Calculated properties

According to DFT (PBEsol), trigonal ScCsGeBr₆ [P312] has a lowest optical phonon at the zone centre (negative if imaginary) of 22.04 cm⁻¹, a mean electronic relative permittivity of 3.680, a long-wavelength refractive index (mean over directions) of 1.918 and a birefringence (extraordinary less ordinary index) of -0.307. At the PET-OMAD-S (machine-learned potential) level, tetragonal MgCsAs [P4/nmm] shows a lowest optical phonon at the zone centre (negative if imaginary) of 57.17 cm⁻¹, a mean lattice thermal conductivity at 300 K of 2.317 W/(m K), a lattice thermal conductivity across the c axis at 300 K of 3.017 W/(m K), a lattice thermal conductivity along the c axis at 300 K of 0.916 W/(m K) and a mean lattice thermal conductivity at 300 K with a single isotope of each element of 2.348 W/(m K). At the DFT (PBEsol) level, orthorhombic TiZrHf₂O₈ [Cmm2] (+2.4% (001) biaxial strain, out-of-plane dimension fixed) shows a lowest optical phonon at the zone centre (negative if imaginary) of -37.60 cm⁻¹, a mean electronic relative permittivity of 5.540 and a long-wavelength refractive index (mean over directions) of 2.354. According to DFT (PBEsol), Sr2HgO2Cl2 [C2/m] (+0.5% biaxial strain in the (001) plane) has a lowest optical phonon at the zone centre (negative if imaginary) of 46.06 cm⁻¹, a mean electronic relative permittivity of 3.599 and a long-wavelength refractive index (mean over directions) of 1.897. According to EAM (force field), orthorhombic Pd₂PtFe₃ [Cmmm] has a lowest optical phonon at the zone centre (negative if imaginary) of 104.8 cm⁻¹. According to r2SCAN meta-GGA, Ti4CoPd [Cmmm] has a lowest optical phonon at the zone centre (negative if imaginary) of 128.2 cm⁻¹. At the r2SCAN meta-GGA level, tetragonal CuSrBr₄ [I4/mcm] shows a lowest optical phonon at the zone centre (negative if imaginary) of 33.43 cm⁻¹. At the MACE-MPA-0 (machine-learned potential) level, tetragonal CdPdYGe₂ [I-4m2] shows a lowest optical phonon at the zone centre (negative if imaginary) of 63.44 cm⁻¹. According to DFT (PBEsol), orthorhombic MoVSi₂ [Pmm2] has a lowest optical phonon at the zone centre (negative if imaginary) of 165.3 cm⁻¹, an electron-phonon coupling constant λ of 0.429 and an electrons' mean free path at 300 K of 5.024 nm. At the r2SCAN meta-GGA level, orthorhombic BiAgNa₂ [Cmcm] shows a lowest optical phonon at the zone centre (negative if imaginary) of 42.31 cm⁻¹. At the PET-OMat-S (machine-learned potential) level, InAgSe2 [P2/m] shows a lowest optical phonon at the zone centre (negative if imaginary) of 21.19 cm⁻¹. According to DFT (PBEsol), trigonal Al₂Pt₂CaMg [P-3m1] has a lowest optical phonon at the zone centre (negative if imaginary) of 70.91 cm⁻¹, a resistivity from phonons at 300 K (in the basal plane) of 11.02 μΩ cm, a resistivity from phonons at 300 K (along c) of 36.08 μΩ cm, an electron-phonon coupling constant λ of 0.473 and an electrons' mean free path at 300 K of 8.683 nm. At the SevenNet-l3i5 (machine-learned potential) level, trigonal InNbHfC [P-3m1] shows a lowest optical phonon at the zone centre (negative if imaginary) of 41.10 cm⁻¹. At the SG4 level, trigonal In₆P₃AsSb₂ [P3m1] (-0.5% strain applied along the [1-100] axis) shows a lowest optical phonon at the zone centre (negative if imaginary) of 19.77 cm⁻¹. At the DFT-LDA level, tetragonal AlRh₂Ta [P4/mmm] shows a lowest optical phonon at the zone centre (negative if imaginary) of 133.5 cm⁻¹. According to r²SCAN+D3(BJ), monoclinic La₃H₃I₂ClBr₃ [Cm] has a lowest optical phonon at the zone centre (negative if imaginary) of 60.97 cm⁻¹. According to r2SCAN meta-GGA, tetragonal CuHfSi₂ [P4/nmm] ((001) biaxial strain, ε = +2.4%) has a lowest optical phonon at the zone centre (negative if imaginary) of 104.0 cm⁻¹. According to HSE06+D3(BJ), Hf3Zr2S6Se4 [P3m1] has a lowest optical phonon at the zone centre (negative if imaginary) of 16.67 cm⁻¹. At the DFT (PBEsol) level, cubic AlTi₃Co₄ [Im-3m] shows a lowest optical phonon at the zone centre (negative if imaginary) of 145.0 cm⁻¹. At the HSE06 hybrid DFT level, trigonal zinc monosulfide (ZnS) [P3m1] (+2% (10-10) biaxial strain, out-of-plane dimension fixed) shows a lowest optical phonon at the zone centre (negative if imaginary) of 27.71 cm⁻¹. At the r2SCAN meta-GGA level, rhombohedral Al₄PAs₃ [R3m] (under 6 GPa) shows a lowest optical phonon at the zone centre (negative if imaginary) of 61.85 cm⁻¹, a mean lattice thermal conductivity at 300 K of 64.02 W/(m K), a lattice thermal conductivity across the c axis at 300 K of 70.20 W/(m K) and a mean lattice thermal conductivity at 300 K with a single isotope of each element of 64.02 W/(m K). According to DFT (PBEsol), orthorhombic GeSi₅ [Imm2] (-0.75% strain applied along the [010] axis) has a lowest optical phonon at the zone centre (negative if imaginary) of 110.5 cm⁻¹. At the HSE06 hybrid DFT level, tetragonal SnScMg₂ [P4/mmm] ((001) biaxial strain, ε = -1.2%) shows a lowest optical phonon at the zone centre (negative if imaginary) of 143.9 cm⁻¹. At the r2SCAN meta-GGA level, cubic Cu₄YCa [F-43m] shows a lowest optical phonon at the zone centre (negative if imaginary) of 91.50 cm⁻¹.